First-principles data

With r²SCAN, we obtain for Ba2SbGeAs (No. 11) (remark: doubtful) a density of states within about 0.2 eV of the Fermi level of 0.099 states/eV per atom.
With HSE, we obtain for VPtGeSi (No. 99) a density of states within about 0.2 eV of the Fermi level of 0.522 states/eV per atom.
Calculations on ZnLiSr2Ba2 (No. 38) (lattice fixed to that of Ba2Ca2LiZn) with r²SCAN yield a density of states within about 0.2 eV of the Fermi level of 1.174 states/eV per atom.
Calculations on A15 Cr3Ge (under uniaxial strain of -0.5% in the [111] direction) with GGA-PBEsol yield a density of states within about 0.2 eV of the Fermi level of 0.748 states/eV per atom, an energy relative to the unstrained cell of 0.388 meV/atom and a uniaxial stress, positive in tension of -1.713 GPa.
Calculations on HgCoTi4 (No. 123) with DFT-LDA yield a density of states within about 0.2 eV of the Fermi level of 0.801 states/eV per atom and a largest spin moment on one atom of 0.000 μB.
Calculations on AlNi4Zr5 (No. 83) (under uniaxial strain of -0.8% in the [110] direction) with r²SCAN yield a density of states within about 0.2 eV of the Fermi level of 0.622 states/eV per atom, an energy relative to the unstrained cell of 0.507 meV/atom and a uniaxial stress, positive in tension of -1.069 GPa.
Calculations on NiRu3W2 (No. 8) with r²SCAN yield a density of states within about 0.2 eV of the Fermi level of 1.007 states/eV per atom.
With GGA-PBEsol, we obtain for Ni3FeMn4 (No. 47) a density of states within about 0.2 eV of the Fermi level of 0.917 states/eV per atom, a spin polarisation near the Fermi level of 6.29 % and a largest spin moment on one atom of 3.389 μB.
With BEEF-vdW, we obtain for VHf6Sb2 (No. 189) (pressurized to 1.5 GPa) a density of states within about 0.2 eV of the Fermi level of 0.793 states/eV per atom.
Calculations on Ni2Pd2PtFe3 (No. 38) with r²SCAN yield a density of states within about 0.2 eV of the Fermi level of 0.597 states/eV per atom, a spin polarisation near the Fermi level of -55.99 % and a largest spin moment on one atom of 3.250 μB.
With rMS-RPBEl, we obtain for Al6Zn2Fe (No. 189) ((0001) in-plane biaxial strain of +1%) a density of states within about 0.2 eV of the Fermi level of 0.406 states/eV per atom.
Calculations on In4AgNi3 (No. 229) (applied [001]–[110] shear of +1.5%) with r²SCAN yield a density of states within about 0.2 eV of the Fermi level of 0.363 states/eV per atom, an energy relative to the unstrained cell of 0.481 meV/atom and a shear stress of 0.744 GPa.
Calculations on WTa (Cmm2) with GGA-PBEsol yield a density of states within about 0.2 eV of the Fermi level of 0.704 states/eV per atom.
With r²SCAN, we obtain for Zn2Cr4CAs (No. 164) a density of states within about 0.2 eV of the Fermi level of 0.626 states/eV per atom, a spin polarisation near the Fermi level of 26.59 % and a largest spin moment on one atom of 3.460 μB.
Calculations on Hf4NbN4 (I4/m) with HSE yield a density of states within about 0.2 eV of the Fermi level of 0.240 states/eV per atom.
With revTPSS, we obtain for ordered Ta0.75Nb0.25Ru (No. 139) (under uniaxial strain of -1.6% in the [110] direction) a density of states within about 0.2 eV of the Fermi level of 0.805 states/eV per atom.
Calculations on IrPd3 (Pm-3m) (on the lattice of IrRh3) with HSE12s (remark: doubtful) yield a density of states within about 0.2 eV of the Fermi level of 0.686 states/eV per atom and a mean Fermi velocity of 5.779 10⁵ m/s.
With DFT-LDA, we obtain for Zr2Mn3Ga (R-3m) (at 5 GPa) a density of states within about 0.2 eV of the Fermi level of 1.114 states/eV per atom.
With r²SCAN, we obtain for Ga2Co5Mn (No. 139) ((110) in-plane biaxial strain of -1%) a density of states within about 0.2 eV of the Fermi level of 0.321 states/eV per atom, a spin polarisation near the Fermi level of 22.09 % and a largest spin moment on one atom of 3.304 μB.
Calculations on indium bismuthide (InBi) (No. 123) with BLYP yield a density of states within about 0.2 eV of the Fermi level of 0.587 states/eV per atom.
Calculations on V3B2 (No. 127) ((001) in-plane biaxial strain of +1.6%) with SCAN yield a density of states within about 0.2 eV of the Fermi level of 0.380 states/eV per atom.
Calculations on Ni5Rh3 (No. 65) with TM yield a density of states within about 0.2 eV of the Fermi level of 1.496 states/eV per atom, a spin polarisation near the Fermi level of -30.64 % and a largest spin moment on one atom of 0.781 μB.
With HSE, we obtain for Ag3Mn (No. 139) (lattice fixed to that of MnPd3) a density of states within about 0.2 eV of the Fermi level of 0.255 states/eV per atom, a spin polarisation near the Fermi level of -20.61 % and a largest spin moment on one atom of 4.450 μB.
With HSE, we obtain for InPd (No. 221) ((110) in-plane biaxial strain of +1.2%) a density of states within about 0.2 eV of the Fermi level of 0.253 states/eV per atom and a mean Fermi velocity of 14.20 10⁵ m/s.